Calculated properties

formula; space group; functional; formation energy [eV per atom]
RhCu; Amm2; r2SCAN+rVV10; 0.09